DFT results

Crystal	System	Functional	Remark	Result
bare TiN(100)	reaction [C4H7O]* + Ru(tmm)(CO)3 → [C4H7O]Ru(tmm)(CO)2* + CO (Ru(tmm)(CO)3 = tricarbonyl(trimethylenemethane)ruthenium) at a full inhibitor layer of butanal (bound by butanal → C4H7O* + ½ H2; 5.6 per nm²), 1.78 nm² cell, gas at 10 Pa	transition-state theory on rev-vdW-DF2//r²SCAN+rVV10	not checked against measurements; an unconfirmed saddle; its electronic state is in doubt; with estimated vibrations	Arrhenius Ea of the reaction from the adsorbed state at 250 °C 3.07 eV; log10(k/s⁻¹) from the adsorbed state at 250 °C -18.3
amorphous SiO₂ surface bearing 4.1 OH groups per nm²	reaction O-H* + Ta(NMe2)5 → O-Ta(NMe2)4* + HNMe2 (Ta(NMe2)5 = pentakis(dimethylamido)tantalum) at a full inhibitor layer of (dimethylamino)trimethylsilane (bound by SiMe3(NMe2) + H* → SiC3H9* + C2H7N; 2.8 per nm²), less one molecule per cell,, 1.45 nm² cell, gas at 10 Pa	transition-state theory on HSE06-D3(BJ)//r²SCAN+rVV10	not checked against measurements; one patch of a glass that a learned potential made; the slab has a lower form; with estimated vibrations	Arrhenius Ea of the reaction from the adsorbed state at 250 °C 0.78 eV; log10(k/s⁻¹) from the adsorbed state at 250 °C 3.8; decadic logarithm of the reverse reaction rate constant, k in s⁻¹, at 250 °C 7.2; base-10 logarithm of the reactive sticking coefficient, 250 °C -9.3
amorphous Si₃N₄ with surface densities of 4.3 NH₂ and 4.3 NH per nm²	reaction C5H7O2* + H2O → Hacac + OH* at a full inhibitor layer of acetylacetone (enol) (bound by Hacac + NH2* → C5H7O2* + NH3; 3.4 per nm²), 1.16 nm² cell, gas at 10 Pa	transition-state theory on HSE06-D3(BJ)//r²SCAN+rVV10	r2SCAN+rVV10 missed its lab check on layers' densities and losses; a higher saddle may lie on the way; its edge-sharing tetrahedra may be unusually reactive; one patch of a glass that a learned potential made; the slab has a lower form	Arrhenius Ea of the reaction from the adsorbed state at 250 °C 0.91 eV; log10(k/s⁻¹) from the adsorbed state at 250 °C 2.0; decadic logarithm of the reverse reaction rate constant, k in s⁻¹, at 250 °C -2.8; base-10 logarithm of the reactive sticking coefficient, 250 °C -10.8
bare Ru(0001) surface	reaction [C5H6O2]H* + Ta(NMe2)5 → [C5H6O2]Ta(NMe2)4* + HNMe2 (Ta(NMe2)5 = pentakis(dimethylamido)tantalum) at a full inhibitor layer of acetylacetone (enol) (bound by Hacac → C5H7O2* + ½ H2; 2.5 per nm²), 1.57 nm² cell, gas at 10 Pa	transition-state theory on r²SCAN+rVV10	not checked against measurements; from a constrained structure, not a true saddle; with estimated vibrations	Arrhenius Ea of the reaction from the adsorbed state at 250 °C 0.89 eV; log10 of the frequency factor for reaction of the adsorbed molecule in s⁻¹ at 250 °C 9.0; log10(k/s⁻¹) from the adsorbed state at 250 °C 0.5; decadic logarithm of the reverse reaction rate constant, k in s⁻¹, at 250 °C 1.6; base-10 logarithm of the reactive sticking coefficient, 250 °C -9.9